Computed values

Within PBEsol0, In2Al5GaN2As6 in Cm (remark: doubtful: it includes the strain energy of another functional's geometry) is found to have an excess enthalpy over a mechanical mixture of Pmm2 InGa3NAs3 and Pmm2 InAl3NAs3 of 9.655 meV/atom.
HfO7Y2Zr in Imma was studied in DFT-PBE, where its density ρ equals 6.373 g/cc, its mean nearest-neighbour (NN) spacing equals 2.132 Å, its unit-cell parameter a equals 7.436 Å, its unit-cell parameter b equals 7.450 Å, its lattice parameter c equals 10.53 Å and its mean Hf–neighbor distance (6 nearest neighbors) equals 2.073 Å.
Within WC, a (111)-oriented surface of Br6OsRb2 in Fm-3m (film thickness 17.9 Å) is found to have a net magnetic moment μ of 0.22 Bohr magnetons per atom.
Zn substituting for Al (site 3 of 6) in Al3N2P in P3m1 (1 in 18) was studied in PET-OMat-S (machine-learned potential), where its energy of substitution equals 1.44 eV.
When AlAs (F-43m) is measured, the electronic permittivity is 8.16 (sphalerite, extrapolated to high frequency) and the refractive index is 2.97 (at 900 nm). Within DFT-PBE, zinc-blende AlAs in F-43m is found to have a mean electronic dielectric constant ε_∞ of 9.539, a n_avg (long-wavelength limit, mean over directions) of 3.088 and a Δn (n_e − n_o) of 0.000.
Within rev-vdW-DF2, a 2D form of BiGeSbTe4 in R3m (2-layer) is found to have a mean nearest-neighbour (NN) spacing of 3.007 Å, a thickness between the outermost atoms of 25.11 Å and a mean layer spacing of 13.94 Å.
Within vdW-DF-cx, a 2D form of ordered SnS1.4Se0.6 in Cm (1-layer slab) is found to have an electron affinity of 5.26 eV.
A 2D form of 2H-SSeW (1-layer slab) was studied in DFT-r2SCAN (remark: doubtful), where its hole conductivity effective mass (directional harmonic mean) equals 0.442 mₑ.
A neutral Se-on-Te antisite in CdZn3SeSTe2 in Cm (32-atom cell) was studied in PBE0, where its calculated largest energy gap near the Fermi level equals 2.187 eV and its calculated HOMO-LUMO gap equals 2.187 eV.
Within DFT-PBE, Si4TiV in P21/m is found to have a volume per atom of 13.8 Å³/atom.
Within DFT-PBE, a (11-20)-oriented surface of AsGa2N in R3m (film thickness 7.1 Å) is found to have a surface energy of 0.17 J m⁻².
Within SCAN, a 2D form of indium(II) telluride (InTe) in R3m (2-layer) (remark: doubtful) is found to have an electron affinity of 4.09 eV.
A (11-20)-oriented surface of sodium yttrium sulfide (NaYS2) in R-3m (film thickness 3.9 Å) was studied in DFT-PBEsol, where its valence band maximum below the vacuum level equals 5.61 eV.
Within DFT-PBE, Ti4N4SO in Cm is found to have an electron effective mass m* of 1.01 mₑ.
AlAsGa4P3Sb in Cm was studied in DFT-PBEsol, where its volume per atom equals 22.2 Å³/atom.
Within HSE06@PBE, ordered SiAs0.5P0.5 in Cm is found to have a calculated band gap of 1.18 eV.
Within DFT-r2SCAN, Ti incorporated on the W sublattice (Ti_W) in MoN3W2 in P-6m2 (on 1 of 8 sublattice sites) is found to have an energy of substitution of -4.50 eV.
A (11-20)-oriented surface of caesium hexafluoroarsenate (CsAsF6) in R-3 (film thickness 7.4 Å) was studied in DFT-r2SCAN, where its mean nearest-neighbour (NN) spacing equals 1.913 Å, its separation of the film's two opposite outermost atomic planes equals 6.610 Å and its shortest interatomic contact equals 1.735 Å.
A (001)-oriented surface of rock-salt lead monotelluride (film thickness 16.4 Å) was studied in DFT-PBE, where its mean nearest-neighbour (NN) spacing equals 3.154 Å, its separation of the film's two opposite outermost atomic planes equals 13.10 Å and its shortest interatomic contact equals 3.084 Å.
A (11-20)-oriented surface of ordered Sr0.5Ca0.5O in P-6m2 (film thickness 5.1 Å) was studied in DFT-PBE, where its valence band maximum below the vacuum level equals 2.37 eV.
A (001)-oriented surface of baddeleyite-type NOTa (film thickness 10.3 Å) was studied in DFT-PBEsol (remark: doubtful: it includes the strain energy of another functional's geometry), where its surface energy equals 1.91 J m⁻².
Within vdW-DF-C09, a 2D form of ordered In0.5Ga0.5Se in P3m1 (2-layer) is found to have a calculated band gap of 1.05 eV.
A (11-20)-oriented surface of C2SiTi in R3m (film thickness 4.8 Å) was studied in DFT-PBE, where its electron affinity equals 4.06 eV.
Within DFT-PBEsol, a (010)-oriented surface of fergusonite lanthanum orthoniobate (film thickness 5.7 Å) is found to have an electron affinity of 2.61 eV.